{"formula": "W2Pt6In2P", "sg": "P4/mmm", "xc": "r2SCAN", "magnetic moment [μ_B/atom]": 0.00}
{"formula": "PbOsO3", "sg": "Fd-3m, cubic", "xc": "r2SCAN", "magnetic moment [μ_B/atom]": 0.00}
{"formula": "purple plague (AuAl2)", "xc": "r2SCAN", "magnetic moment [μ_B/atom]": 0.00}
{"formula": "Nb3NiB3", "sg": "Cmcm, orthorhombic", "xc": "PBE", "magnetic moment [μ_B/atom]": 0.00}
{"formula": "Mo9P", "sg": "Cmcm, orthorhombic", "xc": "PBE", "magnetic moment [μ_B/atom]": 0.00}
{"formula": "K2NiCoCl6", "sg": "P21/m, monoclinic", "xc": "r2SCAN+U+rVV10", "remark": "the magnetic order is undecided", "magnetic moment [μ_B/atom]": 0.10}
{"formula": "UNBr", "sg": "Pmmn, orthorhombic", "xc": "r2SCAN+rVV10", "magnetic moment [μ_B/atom]": 0.00}
{"formula": "Na2BaO2", "sg": "C2/c, monoclinic", "xc": "HSE06", "magnetic moment [μ_B/atom]": 0.00}
{"formula": "KTm(SO4)2", "sg": "C2/m, monoclinic", "xc": "r2SCAN", "remark": "4f moments left out", "magnetic moment [μ_B/atom]": 0.00}
{"formula": "Al2Se3", "sg": "Imm2, orthorhombic", "xc": "r2SCAN+rVV10", "magnetic moment [μ_B/atom]": 0.00}
{"formula": "KAgBi2S4", "sg": "Cmc21", "xc": "r2SCAN+D3", "magnetic moment [μ_B/atom]": 0.00}
{"formula": "InCrSe2", "sg": "Fd-3m", "xc": "r2SCAN", "magnetic moment [μ_B/atom]": 0.00}